Computed values

Within PET-MAD-S 1.6 (machine-learned potential), a (11-20)-oriented MoN2Nb surface (P3m1) (7.3 Å film) is found to have a surface energy of 2.7 J m-2.
a (0 1 0)-oriented double perovskite La2LiO6Ru surface (5.8 Å film) was studied in PBE (remark: not the ground state), where its surface energy equals 1.0 J m-2.
The (100) surface of Pt2GeSi (Pmma) (4.9 Å film) was studied in r2SCAN+rVV10 (remark: doubtful: it includes the strain energy of another functional's geometry), where its surface energy equals 0.9 J m-2.
a (0 0 1)-oriented platinum disulfide surface (Pa-3) (8.7 Å film) was studied in r²SCAN (remark: doubtful: the cells may differ in a second way, such as a distortion that only some of them made, so their differences needn't come from the stated change), where its surface energy equals -0.3 J m-2.
a (1 0 0)-oriented B2CoFe surface (Pmn21) (7.5 Å film) was studied in PBE, where its surface energy equals 3.0 J m-2.
The (0 0 1) face of stishovite (silica) (P42/mnm) (5.3 Å film) was studied in non-SCC DFTB (tight binding), where its surface energy equals 0.4 J m-2. In the lab, SiO2 (phase not stated) shows a mean surface energy of 0.307 J/m² (silica).
a (1 1 0)-oriented zinc-blende cadmium sulfide surface (4.2 Å film) was studied in PW91 (remark: doubtful: it includes the strain energy of another functional's geometry), where its surface energy equals 0.3 J m-2.
The (100) surface of D022 TaAl3 (I4/mmm) (3.8 Å film) was studied in EAM (force field), where its surface energy equals 1.1 J m-2.
Within PBE+D3(BJ), a (11-20)-oriented NaSbSeTe surface (R3m) (8.4 Å film) (remark: doubtful: it includes the strain energy of another functional's geometry) is found to have a surface energy of 0.5 J m-2.
a (0 0 1)-oriented SeTe11 surface (C2) (5.9 Å film) was studied in PBEsol, where its surface energy equals 0.3 J m-2.
Within MACE-MPA-0 (machine-learned potential), a (0 0 1)-oriented C54-titanium disilicide surface (10.6 Å film) is found to have a surface energy of 1.8 J m-2.
Within PBE, a (0 0 1)-oriented cubic dititanium carbide surface (4.3 Å film) is found to have a surface energy of 1.9 J m-2.